## V<sub>3</sub>CoNi<sub>2</sub>Si<sub>3</sub> (space group P3m1, trigonal), arsenic on the silicon site (As<sub>Si</sub>) (site 2 of 3), 1-in-12 replacement
mBEEF results
remark: doubtful
density of states within about 0.4 eV of the Fermi energy: 0.580 states/eV per atom
degree of spin polarisation around E<sub>F</sub>: -1.91 %
net spin magnetisation per cell: 10.39 μ_B
maximum spin magnetic moment on a single atom: 1.762 μ_B